First-principles data

formula  space group  theory  result
RbNaMg2P2  P4mm  PBEsol  E$_{form}$ -0.6 eV per atom
Ga$_{2}$BaTe$_{4}$  P4/nbm  PBEsol  calculated bandgap 0.3 eV